formula; space group; theory; remark; highest magnetic moment on any atom [μB]; magnetisation μ_0M [T]; abs(P(E_F)) [%]; energetic preference for ferromagnetism over the lowest-lying alternative ordering [meV per magnetic atom]
rhombohedral ruthenium trioxide (RuO3); R-3c; r2SCAN+rVV10; the magnetic order is undecided; 0.58; 0.00; 0.00; -3